In7GaSe4S4 (space group P3m1), Sb substituting for S (site 2 of 4), 1 in 12 by rVV10 → calculated gap between filled and empty levels 0.000 eV
MgInBi (space group F-43m), neutral Bi-on-In antisite, 24-atom cell by hybrid DFT (HSE06) → calculated gap between filled and empty levels 0.000 eV
rhombohedral Hg2 S6 Te1 Zn5 (space group R3m), sulfur-site bromine (site 2 of 6), sublattice concentration 1/18 by hybrid DFT (HSE06) → calculated gap between filled and empty levels 0.000 eV
trigonal GeSb$_4$Te$_7$, antimony-site platinum (site 1 of 2), sublattice concentration 1/16 by rVV10 → calculated gap between filled and empty levels 0.000 eV
triclinic As2 In7 N2 P3 (space group P1), phosphorus-site silicon (site 1 of 3), sublattice concentration 1/6 by hybrid DFT (HSE06) → calculated gap between filled and empty levels 0.000 eV
wurtz-stannite Ag$_2$CdGeS$_4$, germanium-site rhenium, sublattice concentration 1/4 by hybrid DFT (HSE06) → calculated gap between filled and empty levels 0.870 eV, net spin moment of the cell 1 μB, largest spin moment on one atom 0.548 μB
CaSn3Se4 (space group Cmmm), neutral Sn-on-Se antisite (next to 1 Ca and 5 Sn), 32-atom cell by DFT (r2SCAN) → calculated gap between filled and empty levels 0.000 eV
monoclinic Al1 As2 In5 Sb4 (space group Pm), neutral antisite indium on the antimony sublattice (site 1 of 4), 24-atom supercell by hybrid DFT (HSE06) → calculated gap between filled and empty levels 0.000 eV
monoclinic indium gallium aluminum antimonide InGa$_5$AlSb$_7$ (space group Cm), neutral antimony-site vacancy (site 6 of 7), 28-atom supercell by hybrid DFT (HSE06) → calculated gap between filled and empty levels 0.000 eV
monoclinic As1 In1 S1 (space group P2$_1$/m), indium-site cadmium, sublattice concentration 1/8 by DFT-LDA → calculated gap between filled and empty levels 0.000 eV
monoclinic As2 In3 P1 (space group Pm) by DFT (PBEsol) → calculated gap between filled and empty levels 0.000 eV
CaSnO3 (space group R-3), Na substituting for Ca, 1 in 8 by r2SCAN50 → calculated gap between filled and empty levels 0.000 eV, net spin moment of the cell 1 μB, largest spin moment on one atom 0.169 μB
skutterudite RhAs$_3$, rhodium-site ruthenium, sublattice concentration 1/8 by mBEEF → calculated gap between filled and empty levels 0.000 eV
rock-salt CdS, cadmium-site antimony, x_Sb = 25% by rSCAN → calculated gap between filled and empty levels 0.000 eV
monoclinic Ge3 Si5 Sn4 (space group Pm) by HISS → calculated gap between filled and empty levels 0.032 eV
orthorhombic Al4 As1 N1 P2 (space group Pmm2), neutral phosphorus-site vacancy (site 2 of 2), 32-atom supercell by vdW-DF → calculated gap between filled and empty levels 0.034 eV